Simulation summary

compound	space group	case	theory	remark	result
Li2SiSeO6	R3	-	DFT (PBEsol)	-	lowest optical-branch frequency at the BZ center (negative for an imaginary mode) 262.5 cm⁻¹; average electronic part of the relative permittivity 3.550; n$_∞$ (orientational average) 1.884; Δn (n$_e$ − n$_o$) -0.224
MnFe$_5$Al$_4$ intermetallic	P4/mmm, no. 123	-	DFT (PBEsol)	doubtful	density of states within about 0.2 eV of the Fermi energy 1.132 states/eV per atom; spin polarization around the Fermi energy 35.39 %; largest single-site spin moment (m$_{max}$) 1.860 Bohr magnetons; magnetocrystalline anisotropy energy E$_{MCA}$ (positive favors an easy axis) -0.018 meV per atom; K$_{MCA}$ (> 0 for an easy axis) -0.262 MJ/m³; orbital magnetic moment of the most magnetic element 0.013 Bohr magnetons
InSbSSe$_2$	P3m1, no. 156	-1% uniaxial strain along [11-20]	HSE06+D3(BJ)	-	m$_e$* 0.17 mₑ
VPtSSe$_3$	P3m1, no. 156	on the lattice of TaPtSSe3	r²SCAN+D3(BJ)	-	mean nearest-neighbor separation 2.472 angstrom; mean distance d$_{avg}$ of the 6 nearest atoms from the V site 2.485 angstrom
vanadium tungsten nickel silicide (V$_3$WNi$_3$Si$_5$)	R3m, no. 160	-	MACE-MPA-0 (machine-learned potential)	-	average volume per atom 14 A^3/atom
LaPtGa$_2$ intermetallic	Cmmm, no. 65	-4.5% biaxial strain in the (010) plane	LDA (VWN)	-	density of states within about 0.2 eV of the Fermi energy 0.581 states/eV per atom
YAl3B4O12	R32	at 16 GPa	r2SCAN meta-GGA	-	m$_e$* 2.12 mₑ
barium molybdenum selenide (BaMoSe$_3$)	P6$_3$/mmc, no. 194	-	MS1	-	net magnetic moment μ 0.3 μB/atom